Simulation summary

Compound & Case & Functional & Newly formed Si–O bond distance in the final state [Å] \\
\hline
hydroxylated α-cristobalite SiO$_2$(101) (single silanols, 4.9 OH/nm²) & reaction O-H* + SiI4 → O-SiI3* + HI (first ligand exchange), in-plane supercell area of 1.63 nm² & r2SCAN+rVV10 & 1.61 \\